First-principles data

* PtAl2 in Fm-3m, No. 225, N_i migration: RPBE on rescaled r²SCAN geometries (remark: not checked against measurements; the lowest interstitial has a host atom off its site, which may take a high barrier to reach; in the undisturbed crystal it would dissolve less, bind to vacancies much more strongly and perhaps move faster) migration barrier for 3D diffusion without ZPE correction 1.07 eV, ZPE-corrected 3D migration barrier (ZPE from r2SCAN) 1.05 eV
* Hf in P6_3/mmc, No. 194, B_i migration: r²SCAN+rVV10 on rescaled r²SCAN geometries (remark: the same calculation in r2SCAN missed its lab check on diffusivities) migration barrier for 3D diffusion without ZPE correction 2.20 eV, ZPE-corrected 3D migration barrier (ZPE from r2SCAN) 2.16 eV
* Ag in Fm-3m, N migration by the interstitial mechanism: RPBE on rescaled r²SCAN geometries (remark: the same calculation in r2SCAN missed its lab check on diffusivities) migration barrier for 3D diffusion without ZPE correction 0.53 eV, ZPE-corrected 3D migration barrier (ZPE from r2SCAN) 0.52 eV
* Ta2AlC in P6_3/mmc, No. 194, F_i migration: r²SCAN+rVV10 on rescaled r²SCAN geometries (remark: not checked against measurements) migration barrier for 3D diffusion without ZPE correction 8.16 eV, ZPE-corrected 3D migration barrier (ZPE from r2SCAN) 8.19 eV
* TaC in Fm-3m, No. 225, P_i migration, at rest P takes a site of C and pushes that atom out: r2SCAN meta-GGA (remark: not checked against measurements; the small cell strains the interstitial, raising its energy; the small cell strains the saddle, raising its energy; reaching this path from the most stable site may cost more) migration barrier for 3D diffusion without ZPE correction 2.77 eV, migration energy for three-dimensional diffusion including zero-point energy 2.76 eV
* Ta2N in P-31m, No. 162, Ar_i migration: r2SCAN meta-GGA (remark: not checked against measurements; the lowest interstitial has a host atom off its site, which may take a high barrier to reach; in the undisturbed crystal it would dissolve less, bind to vacancies more strongly and perhaps move faster; the small cell strains the saddle, raising its energy) migration barrier for 3D diffusion without ZPE correction 1.37 eV, migration energy for three-dimensional diffusion including zero-point energy 1.37 eV
* TaN in P-62m, No. 189, He_i migration: r2SCAN meta-GGA (remark: not checked against measurements) migration barrier for 3D diffusion without ZPE correction 2.69 eV, migration energy for three-dimensional diffusion including zero-point energy 2.74 eV
* TiSi2 in Cmcm, C migration by the interstitial mechanism: RPBE on rescaled r²SCAN geometries (remark: not checked against measurements) migration barrier for 3D diffusion without ZPE correction 1.80 eV, ZPE-corrected 3D migration barrier (ZPE from r2SCAN) 1.76 eV
* Ni2Al3 in P-3m1, No. 164, Cl_i migration: r2SCAN meta-GGA (remark: not checked against measurements; the lowest interstitial has a host atom off its site, which may take a high barrier to reach; in the undisturbed crystal it would dissolve less, bind to vacancies much more strongly and perhaps move faster; the barrier for three-dimensional diffusion is at rougher settings; one hop wasn't confirmed by a DFT saddle, so a barrier may be higher; reaching this path from the most stable site may cost more) migration barrier for 3D diffusion without ZPE correction 3.34 eV, migration energy for three-dimensional diffusion including zero-point energy 3.33 eV
* Ti5Si3 in P63/mcm, Br migration by the interstitial mechanism: PBEsol on rescaled r²SCAN geometries (remark: not checked against measurements) migration barrier for 3D diffusion without ZPE correction 6.51 eV, ZPE-corrected 3D migration barrier (ZPE from r2SCAN) 6.50 eV
* Ti3SiC2 in P6_3/mmc, No. 194, O_i migration, at rest O takes a site of C and pushes that atom out: r2SCAN meta-GGA (remark: not checked against measurements; the lowest interstitial has a host atom off its site, which may take a high barrier to reach; reaching this path from the most stable site may cost more) migration barrier for 3D diffusion without ZPE correction 5.29 eV, migration energy for three-dimensional diffusion including zero-point energy 5.29 eV
* NbN in P-6m2, No. 187, O_i migration: PBEsol on rescaled r²SCAN geometries (remark: not checked against measurements; a lower path may have been missed) migration barrier for 3D diffusion without ZPE correction 3.68 eV, ZPE-corrected 3D migration barrier (ZPE from r2SCAN) 3.63 eV